Computed values

ilmenite-type NiMnO$_3$ was studied in PW91 (remark: not the ground state), where its hole mass (harmonic mean over directions) equals 1.559 m_e and its largest spin moment on one atom equals 2.898 μB. When it is measured, the ordered moment is 2.2 μB (for Mn, neutron diffraction).
Within DFT-PBEsol, the titanium vanadium tungsten nitride TiVW$_2$N$_2$ (C222$_1$, #20) is found to have a density of states within about 0.4 eV of the Fermi level of 0.444 states/eV per atom.